Computed values

With r²SCAN+rVV10, we obtain for the (001) surface of Y4Ge2N (space group I4/mmm) (22.6 Å film) a surface energy of 1.0 J/m².
With r²SCAN+D3(BJ), we obtain for the (100) surface plane of Ag$_{2}$SnS$_{2}$Se (space group Cmc2$_{1}$) (6.1 Å thick) a surface energy of 0.3 J/m².
Calculations on the (11-20) surface of HfNbInC (space group P-3m1) (4.8 Å film) with SevenNet-0 (machine-learned potential) yield a surface energy of 1.8 J/m².
With DFT (PBEsol), we obtain for the (110) surface plane of HfZr$_{2}$TiN$_{4}$ (space group P4mm) (6.7 Å thick) a surface energy of 1.5 J/m².
Calculations on the (100) surface plane of YbFe$_{4}$Ge$_{2}$ (space group P4$_{2}$/mnm) (3.5 Å thick) with hybrid DFT (HSE06) (remark: doubtful: it includes the strain energy of another functional's geometry) yield a surface energy of 1.4 J/m².
Calculations on the (100) surface plane of Cs$_{3}$H$_{2}$F (space group I4/mmm) (6.5 Å thick) with hybrid DFT (HSE06) yield a surface energy of 0.2 J/m².
With DFT (r2SCAN), we obtain for the (010) surface of Rb2AgNbS4 (space group Fddd) (10.1 Å film) a surface energy of 0.3 J/m².
With hybrid DFT (HSE06), we obtain for the (100) surface plane of Y$_{3}$CBi (space group P4/mbm) (10.3 Å thick) (remark: doubtful: it includes the strain energy of another functional's geometry) a surface energy of 1.0 J/m².
With hybrid DFT (HSE06), we obtain for the (010) surface plane of Nb$_{2}$TiC$_{3}$ (space group C2/m) (4.7 Å thick) (remark: doubtful: it includes the strain energy of another functional's geometry) a surface energy of 3.7 J/m².
With EAM (force field), we obtain for the (010) surface plane of Fe$_{2}$PtNi$_{4}$ (space group Cm) (3.9 Å thick) a surface energy of 2.3 J/m².
With DFT (r2SCAN), we obtain for the (100) surface of MgH2OCl2 (space group Pnma) (4.4 Å film) a surface energy of 0.3 J/m².
Calculations on the (110) surface of CaLaYAg (space group P4mm) (7.7 Å film) with SevenNet-l3i5 (machine-learned potential) yield a surface energy of 0.5 J/m².